Calculations on a vacuum-separated Hf0.5Zr0.5O2 (101) slab containing 6 cation planes and constructed from the tetragonal structure (space group P42/nmc) (orientation indexed in a 3.6 × 3.6 × 5.2 Å cell, Hf/Zr plane-by-plane ordering, bare, In_Hf (2) with V_O (1) per 45 Å² cell, dopants in the middle of the film) with one-shot HSE06 on r2SCAN+rVV10 orbitals and geometries (remark: not checked against measurements; the doped film is only metastable; the k-mesh can miss a band edge) yield an ionisation energy on the higher-vacuum-level side of 7.89 eV, a lower of the two faces' vacuum levels minus the valence band edge energy of 7.54 eV, an electron affinity of the surface with the higher vacuum level of 2.85 eV, an E_vac − E_CBM on the side where the vacuum level is lower of 2.51 eV and a computed electronic band gap (counting any surface states) of 5.04 eV. Calculations on a free-standing (111) film of 5 cation layers cut from monoclinic (P21/c) Hf0.5Zr0.5O2 (Hf and Zr in alternate planes, with 3 NH3 taken up on each face per 49 Å² cell) with r2SCAN+rVV10 (remark: the same calculation in HSE06 missed its lab check; sensitive to the arrangement of H; the k-mesh can miss a band edge) yield an IP (bulk VBM, average of both sides) of 4.50 eV.